O₂_i molecule in a-In-Ga-Zn-O at an In:Ga:Zn atomic ratio of 2:1:1, at a site beside a void where it rests at charge 0 as a triplet O2 molecule, with O bonded to In at 2.54 Å, In at 2.57 Å, and O bonded to no metal, Fermi level at the conduction band minimum, against O2 gas
functional: HSE06 (relaxed in HSE06)
remark: a learned potential made the glass; not checked against measurements, and a related check on crystals missed; without dispersion; one site in one model; includes a lasting rearrangement of the glass
formation energy at charge -2: 0.02 eV